DFT results

r2SCAN+rVV10 run on α-cristobalite SiO2(101) with 4.9 Si-H per nm², etch step (*O)3SiH + HF(g) + NH3(g) → (*O)3SiF + H2(g) + NH3(g) (HF replacing H, with NH3 as the proton's relay), 1.63 nm² cell (remark: the saddle covers only a later part of the step; so low a frequency is only rough) finished: lower bound on the magnitude of the TS imaginary frequency = 43 cm⁻¹